First-principles data

r²SCAN predicts that hexagonal Zr6GeBi2(10-10) (P-62m, No. 189) (6.6 Å film) (remark: doubtful: the average over energy may be far from the value at the Fermi level itself, and can even change the other way) has a density of states within about 0.2 eV of the Fermi level of 0.950 states/eV per atom.
r2SCAN+SOC gives the (100) surface of Pt7Sn3 (C2/m) (15.2 Å film) a density of states within about 0.2 eV of the Fermi level of 0.340 states/eV per atom.
r2SCAN+SOC gives tetragonal CaZnGa3(100) (I4mm, No. 107) (6.2 Å film) a density of states within about 0.2 eV of the Fermi level of 0.394 states/eV per atom.
AM05 predicts that trigonal TaTi2SiC4 (P3m1, No. 156) has a density of states within about 0.2 eV of the Fermi level of 0.288 states/eV per atom.
r²SCAN gives monoclinic Fe2Ir (C2/m, No. 12) a density of states within about 0.2 eV of the Fermi level of 0.682 states/eV per atom, a spin polarisation near the Fermi level of -24.75 % and a largest spin moment on one atom of 3.050 μB.
vdW-DF3-opt2 gives tetragonal CaPt2Ga2 (P4/nmm, No. 129) a density of states within about 0.2 eV of the Fermi level of 0.440 states/eV per atom.
r²SCAN gives tetragonal YSc2Ni3(110) (P4/mmm, No. 123) (6.8 Å film) (remark: doubtful) a density of states within about 0.2 eV of the Fermi level of 0.734 states/eV per atom.
r²SCAN predicts that a (10-10) film of Ca2Pd4InSn (about 8 Å thick, with Mg for the outermost Ca) has a density of states within about 0.2 eV of the Fermi level of 0.430 states/eV per atom.
optB88-vdW gives the (010) surface of IrPdGe2 (Pmn21) (11.1 Å film) a density of states within about 0.2 eV of the Fermi level of 0.465 states/eV per atom.
r²SCAN gives TiTaMo4 (Cmmm) a density of states within about 0.2 eV of the Fermi level of 0.560 states/eV per atom.
HISS+SOC gives tetragonal ordered Ba0.5Sr0.25Ca0.25(110) (P4mm, No. 99) (10.1 Å film) a density of states within about 0.2 eV of the Fermi level of 1.209 states/eV per atom.
HSE06+D3(BJ) gives a 2D slab of monoclinic FeTaTe3 (P21/m, No. 11) (2 layers) a density of states within about 0.2 eV of the Fermi level of 0.256 states/eV per atom and a largest spin moment on one atom of 2.911 μB.
GGA-PBEsol gives cubic PdAgZn2(110) (Fm-3m, No. 225) (6.5 Å film) a density of states within about 0.2 eV of the Fermi level of 0.385 states/eV per atom.
GGA-PBEsol gives a (110) film of Li2CdSb (about 7 Å thick, with Tl for the outermost Cd) a density of states within about 0.2 eV of the Fermi level of 0.122 states/eV per atom.
HSE predicts that tetragonal CaZn4Al2 (I4/mmm, No. 139) has a density of states within about 0.2 eV of the Fermi level of 0.349 states/eV per atom.
HSE gives IrZn8 (I4/mmm) a density of states within about 0.2 eV of the Fermi level of 0.238 states/eV per atom.
SOGGA gives a (10-10) thin film of Cu5Al (about 8 Å thick ({11-20} on the underlying hexagonal axes)) a density of states within about 0.2 eV of the Fermi level of 0.337 states/eV per atom.
v2-sregTM predicts that trigonal Zr2N (P-3m1, No. 164) has a density of states within about 0.2 eV of the Fermi level of 0.987 states/eV per atom and a mean Fermi velocity of 2.546 10⁵ m/s.
r2SCAN+D3(BJ) predicts that a 2D slab of rhombohedral HfBiTe (R-3m, No. 166) (3 layers) has a density of states within about 0.2 eV of the Fermi level of 0.407 states/eV per atom.
LDA predicts that orthorhombic MgScGa(001) (Pnma, No. 62) (8.3 Å film) has a density of states within about 0.2 eV of the Fermi level of 1.106 states/eV per atom.
GGA-PBEsol predicts that monoclinic Zn2VO4(100) (C2/m, No. 12) (15.2 Å film) has a density of states within about 0.2 eV of the Fermi level of 0.373 states/eV per atom, a spin polarisation near the Fermi level of 100 % and a largest spin moment on one atom of 0.887 μB.
HSE predicts that the (100) surface of Mg5Ga4Al4 (I4/m) (7.7 Å film) (remark: doubtful) has a density of states within about 0.2 eV of the Fermi level of 0.289 states/eV per atom.
MS0 gives orthorhombic IrRh(010) (Pmmn, No. 59) (11.4 Å film) a density of states within about 0.2 eV of the Fermi level of 1.107 states/eV per atom.
r²SCAN gives tetragonal TiHfCN(110) (P4/mmm, No. 123) (8.8 Å film) a density of states within about 0.2 eV of the Fermi level of 0.217 states/eV per atom.